{"compound": "monoclinic HfO₂", "space_group": "P2₁/c", "system": "Sn_Hf-Fᵢ", "method": "PBE0", "remark": "Sn_Hf–F_i can rearrange into a lower defect; the host may rearrange around F_i(0); F_i can rearrange into a lower defect", "pair binding energy (> 0 is attractive) for Sn_Hf× + Fᵢ× ⇌ (Sn_Hf–Fᵢ)× [eV]": -0.03}